Calculated properties

| Formula | Space group | Theory | K_0 [GPa] |
|---|---|---|---|
| L10 VPt | - | HSE06 | 276 |
| Pd₃CoPtNi₇ | Pmm2, orthorhombic | PET-OMat-S (machine-learned potential) | 185 |